Calculated properties

crystal, case, theory, remark, result
amorphous InGaZnO4 cooled from the melt at 3 K/ps, "O atom (bonded to 2 In, 1 Ga and 1 Zn at 1.90 to 2.15 Å), defect-free, melt-quenched sample 6", HSE06 on r²SCAN geometries, such values missed their lab check; a learned potential made the glass, ¹⁷O C_Q -2.15 MHz
amorphous InGaO_x (In/Ga = 1/2), "O atom (bonded to 1 In and 2 Ga; 3.06 Å from the defect) at an O vacancy (charge +2; the missing O was bonded to 2 Ga; nearest metals Ga at 1.9 Å, Ga at 2.7 Å, Ga at 2.8 Å, In at 2.8 Å and Ga at 3.1 Å)", HSE06 on r²SCAN geometries, such values missed their lab check; a learned potential made the glass, ¹⁷O C_Q 4.97 MHz
amorphous indium gallium zinc oxide with an atomic ratio of In:Ga:Zn = 2:1:3, "O atom (bonded to 1 In and 3 Zn; 3.40 Å from the defect) at interstitial H (charge -1; as H on metal; nearest metals Zn at 1.7 Å, Ga at 1.8 Å, In at 2.6 Å, Ga at 3.0 Å and Zn at 3.0 Å)", r2SCAN meta-GGA, such values missed their lab check; a learned potential made the glass; usually not the lowest form at this charge, ¹⁷O C_Q 2.12 MHz; electric field gradient asymmetry parameter 0.15
amorphous indium gallium zinc oxide with an atomic ratio of In:Ga:Zn = 2:3:1, "O atom (bonded to 2 In and 1 Ga; 3.77 Å from the defect) at an O vacancy holding two H (charge +2; as one H on metal and a hydroxyl; the missing O was bonded to 2 In and 2 Ga; nearest metals Ga at 1.9 Å, Ga at 2.4 Å, In at 2.5 Å, In at 3.0 Å and In at 3.4 Å)", LAK on r²SCAN geometries, such values missed their lab check; a learned potential made the glass, ¹⁷O C_Q 5.75 MHz
amorphous In-Ga-Zn oxide (In:Ga:Zn = 3:2:1), "O atom (bonded to 2 In, 1 Ga and 1 Zn; 3.40 Å from the defect) at interstitial H (charge -1; as H on metal; nearest metals Ga at 1.7 Å, Zn at 1.7 Å, Ga at 2.4 Å, In at 2.9 Å and In at 2.9 Å)", r2SCAN meta-GGA, such values missed their lab check; a learned potential made the glass; usually not the lowest form at this charge, ¹⁷O C_Q -3.96 MHz; electric field gradient asymmetry parameter 0.85
amorphous GaZnO_x (Ga/Zn = 1/2), "O atom (of a hydroxyl; neighbours Ga at 1.90 Å (which has 4 O), Ga at 2.24 Å (5 O), Zn at 2.28 Å (4 O); H at 0.979 Å; 0.98 Å from the defect) at interstitial H (charge +1; as a hydroxyl; nearest metals Ga at 2.4 Å, Zn at 2.5 Å, Zn at 2.5 Å, Zn at 2.7 Å and Zn at 2.7 Å)", r2SCAN meta-GGA, "such values missed their lab check; a learned potential made the glass; includes a lasting rearrangement of the glass; the sign means little, as η is near 1", ¹⁷O C_Q -5.67 MHz; electric field gradient asymmetry parameter 0.93
amorphous indium gallium zinc oxide with an atomic ratio of In:Ga:Zn = 1:4:1, "O atom (bonded to 2 In and 2 Ga; 3.51 Å from the defect) at interstitial H (charge -1; as a hydroxyl; nearest metals Ga at 2.3 Å, Ga at 2.5 Å, Ga at 2.5 Å, Ga at 2.6 Å and Ga at 2.7 Å)", LAK on r²SCAN geometries, "such values missed their lab check; a learned potential made the glass; it may ionize in a larger cell; metals trap two of the electrons, and in HSE06 such forms are almost never as stable as charge +1", ¹⁷O C_Q -1.36 MHz
amorphous InGaO_x (In/Ga = 2/1), "O atom (bonded to 4 In; 3.51 Å from the defect) at an O vacancy (charge 0; the missing O was bonded to 2 In and 1 Ga; nearest metals In at 1.6 Å, Ga at 1.7 Å, In at 2.6 Å, In at 3.3 Å and In at 3.6 Å)", LAK on r²SCAN geometries, such values missed their lab check; a learned potential made the glass, ¹⁷O C_Q -1.73 MHz
amorphous InZnO_x (In/Zn = 1/3), "O atom (bonded to 4 Zn; 3.02 Å from the defect) at an O vacancy (charge 0; the missing O was bonded to 2 In and 1 Zn; nearest metals In at 2.0 Å, In at 2.1 Å, Zn at 2.6 Å, Zn at 2.8 Å and Zn at 3.4 Å)", r2SCAN meta-GGA, "such values missed their lab check; a learned potential made the glass; it may ionize in a larger cell; the sign means little, as η is near 1", ¹⁷O C_Q 1.78 MHz; electric field gradient asymmetry parameter 0.90
amorphous InZnO_x (In/Zn = 1/1), "O atom (bonded to 1 In and 3 Zn at 1.93 to 2.29 Å), defect-free, melt-quenched sample 5", r2SCAN meta-GGA, such values missed their lab check; a learned potential made the glass, ¹⁷O C_Q -2.66 MHz; electric field gradient asymmetry parameter 0.26
amorphous InGaO_x (In/Ga = 1/5), "O atom (bonded to 2 In and 2 Ga; 3.34 Å from the defect) at an O vacancy holding one H (charge +1; as H on metal; the missing O was bonded to 3 Ga; nearest metals Ga at 1.7 Å, Ga at 2.1 Å, Ga at 2.2 Å, Ga at 3.4 Å and Ga at 3.6 Å)", r2SCAN meta-GGA, such values missed their lab check; a learned potential made the glass; the structure isn't a minimum in HSE06, ¹⁷O C_Q -2.39 MHz; electric field gradient asymmetry parameter 0.75
amorphous Ga-Zn oxide (Ga:Zn = 2:1), "O atom (bonded to 3 Ga; 3.90 Å from the defect) at an O vacancy (charge +2; the missing O was bonded to 2 Ga and 1 Zn; nearest metals Zn at 2.6 Å, Zn at 3.0 Å, Ga at 3.1 Å, Ga at 3.2 Å and Ga at 3.6 Å)", r2SCAN meta-GGA, such values missed their lab check; a learned potential made the glass, ¹⁷O C_Q 5.48 MHz; electric field gradient asymmetry parameter 0.54
amorphous GaZnO_x (Ga/Zn = 5/1), "O atom (bonded to 3 Ga; 2.34 Å from the defect) at an O vacancy (charge +2; the missing O was bonded to 3 Ga; nearest metals Ga at 2.2 Å, Ga at 2.4 Å, Ga at 2.5 Å, Ga at 2.5 Å and Ga at 2.8 Å)", r2SCAN meta-GGA, such values missed their lab check; a learned potential made the glass; includes a lasting rearrangement of the glass, ¹⁷O C_Q 6.48 MHz; electric field gradient asymmetry parameter 0.25
amorphous form of Ga2O3, "O atom (bonded to 3 Ga; 3.02 Å from the defect) at an O vacancy holding one H (charge +1; as H on metal; the missing O was bonded to 3 Ga; nearest metals Ga at 1.9 Å, Ga at 2.0 Å, Ga at 2.4 Å, Ga at 2.8 Å and Ga at 3.6 Å)", r2SCAN meta-GGA, such values missed their lab check; a learned potential made the glass, ¹⁷O C_Q 4.86 MHz; electric field gradient asymmetry parameter 0.16
amorphous form of In2O3, "O atom (bonded to 4 In; 3.28 Å from the defect) at interstitial H (charge +1; as a hydroxyl; nearest metals In at 2.4 Å, In at 2.4 Å, In at 2.5 Å, In at 2.7 Å and In at 3.5 Å)", r2SCAN meta-GGA, such values missed their lab check; a learned potential made the glass; the structure isn't a minimum in HSE06, ¹⁷O C_Q 2.03 MHz; electric field gradient asymmetry parameter 0.77
amorphous Ga-Zn oxide (Ga:Zn = 1:1), "O atom (bonded to 2 Ga and 1 Zn; 3.17 Å from the defect) at interstitial H (charge -1; as a hydroxyl; nearest metals Zn at 2.3 Å, Zn at 2.5 Å, Zn at 2.6 Å, Zn at 2.6 Å and Ga at 2.8 Å)", LAK on r²SCAN geometries, such values missed their lab check; a learned potential made the glass; metals trap two of the electrons, ¹⁷O C_Q 5.29 MHz
amorphous InZnO_x (In/Zn = 5/1), "O atom (bonded to 3 In and 1 Zn; 3.66 Å from the defect) at an O vacancy holding one H (charge +1; as H on metal; the missing O was bonded to 2 In and 2 Zn; nearest metals Zn at 1.9 Å, In at 2.2 Å, In at 2.3 Å, Zn at 2.7 Å and In at 3.8 Å)", LAK on r²SCAN geometries, such values missed their lab check; a learned potential made the glass, ¹⁷O C_Q 1.49 MHz
amorphous In-Ga oxide (In:Ga = 1:1), "O atom (bonded to 2 In and 1 Ga at 1.86 to 2.20 Å), defect-free, quenched sample 7", HSE06 on r²SCAN geometries, such values missed their lab check; a learned potential made the glass, ¹⁷O C_Q 5.67 MHz
amorphous InZnO_x (In/Zn = 2/1), "O atom (bonded to 2 In and 2 Zn; 3.12 Å from the defect) at an O vacancy with one H 3.7 Å away (charge -1; as H on metal; the missing O was bonded to 1 In and 2 Zn; the metals nearest to the vacant site are Zn at 1.7 Å, In at 1.8 Å, Zn at 1.8 Å, Zn at 3.0 Å and In at 3.4 Å)", r2SCAN meta-GGA, "such values missed their lab check; a learned potential made the glass; it may ionize in a larger cell; metals trap two of the electrons, and in HSE06 such forms are almost never as stable as charge +1", ¹⁷O C_Q -1.74 MHz; electric field gradient asymmetry parameter 0.83
amorphous In-Ga oxide (In:Ga = 3:1), "O atom (bonded to 2 In and 1 Ga; 3.26 Å from the defect) at an O vacancy holding one H (charge +1; as H on metal; the missing O was bonded to 2 In and 2 Ga; nearest metals Ga at 1.9 Å, In at 2.3 Å, Ga at 2.4 Å, In at 2.5 Å and Ga at 3.4 Å)", LAK on r²SCAN geometries, such values missed their lab check; a learned potential made the glass; the structure isn't a minimum in HSE06; includes a lasting rearrangement of the glass, ¹⁷O C_Q 5.93 MHz
amorphous In-Ga-Zn oxide (In:Ga:Zn = 1:3:6), "O atom (bonded to 1 Ga and 2 Zn; 3.39 Å from the defect) at interstitial H (charge -1; as H on metal; nearest metals Zn at 1.6 Å, Zn at 1.7 Å, Zn at 2.8 Å, Zn at 2.8 Å and Ga at 2.9 Å)", HSE06 on r²SCAN geometries, such values missed their lab check; a learned potential made the glass; usually not the lowest form at this charge; includes a lasting rearrangement of the glass, ¹⁷O C_Q 3.99 MHz